Within r²SCAN on HSE06 geometries, Cu on Hf's site in HfZrO4 (Pc) (polar orthorhombic phase, Hf and Zr in alternate (001) planes, charge 0, spin 3/2, about C1 symmetry, nucleus: Cu with 6 O at 1.96 to 2.17 Å, part of the defect and with the most spin) (remark: transition-metal guests' couplings missed their lab check; a lower, rearranged state exists; much of the isotropic part may be the PAW potential's error; the orbital term is left out, and may be large) is found to have an isotropic ⁶³Cu hyperfine coupling a of -178 MHz.

Within r²SCAN on HSE06 geometries, Cu at the Zr position (CuZr) in m-ZrO2 (charge -2, spin 1/2, about C1 symmetry, nucleus: Cu with 4 O at 1.91 to 2.10 Å, part of the defect and with the most spin) (remark: transition-metal guests' couplings missed their lab check; much of the isotropic part may be the PAW potential's error; the orbital term is left out, and may be large) is found to have an isotropic ⁶³Cu hyperfine coupling a of -299 MHz.

The Cu-Al pair (Cu_i–Al_Si) in quartz (SiO2) (P3_221) (charge +1, spin 1/2, about C1 symmetry, nucleus: Cu with 3 O at 1.86 to 1.99 Å, part of the defect and with the most spin) was studied in DD-PBE0 on HSE06 geometries (remark: transition-metal guests' couplings missed their lab check; much of the isotropic part may be the PAW potential's error; the orbital term is left out, and may be large), where its isotropic ⁶³Cu hyperfine coupling a equals -93.3 MHz.

Within PBEsol on HSE06 geometries, Cu at the Si position (CuSi) in sinoite (Si2N2O) (charge -1, spin 1, about C1 symmetry, nucleus: Cu with 1 O at 1.82 Å and 3 N at 1.87 to 1.91 Å, part of the defect and with the most spin) (remark: transition-metal guests' couplings missed their lab check; much of the isotropic part may be the PAW potential's error; the orbital term is left out, and may be large) is found to have an isotropic ⁶³Cu hyperfine coupling a of -118 MHz.

Within DD-PBE0 on HSE06 geometries, Cu at the Ga position (CuGa) in wurtzite GaN (charge -1, spin 1/2, about Cs symmetry, nucleus: Cu with 4 N at 1.96 to 2.05 Å, part of the defect and with the most spin) (remark: transition-metal guests' couplings missed their lab check; much of the isotropic part may be the PAW potential's error; the orbital term is left out, and may be large) is found to have an isotropic ⁶³Cu hyperfine coupling a of -193 MHz.

Within hybrid DFT (HSE06), Cu at a substitutional site (CuC) in diamond (C) (charge -1, spin 1, about C2v symmetry, nucleus: Cu with 8 C at 1.76 to 2.49 Å, part of the defect and with the most spin) (remark: transition-metal guests' couplings missed their lab check; much of the isotropic part may be the PAW potential's error; the orbital term is left out, and may be large) is found to have an isotropic ⁶³Cu hyperfine coupling a of -111 MHz.

Cu at the Si position (CuSi) in 4H-SiC (P6_3mc) (4H polytype, charge -1, spin 1, on the hexagonal site of Si, about C3v symmetry, nucleus: Cu with 4 C at 2.00 to 2.03 Å, part of the defect and with the most spin) was studied in hybrid DFT (HSE06) (remark: transition-metal guests' couplings missed their lab check; not fully relaxed; much of the isotropic part may be the PAW potential's error; the orbital term is left out, and may be large), where its isotropic ⁶³Cu hyperfine coupling a equals -148 MHz.